Computed values

clean TiN(100), phenylphosphonic acid adsorbed, slab cell with a surface area of 1.16 nm²
functional: r2SCAN+rVV10
minimum interatomic distance between O of the adsorbed molecule and Ti of the substrate surface: 2.12 Å
minimum interatomic distance between C of the adsorbed molecule and Ti of the substrate surface: 2.33 Å
minimum interatomic distance between H of the adsorbed molecule and N of the substrate surface: 1.84 Å
adsorption-induced strain of the molecule's most stretched C–C bond: 7 %
total Bader charge of the adsorbed molecule: -1.15 e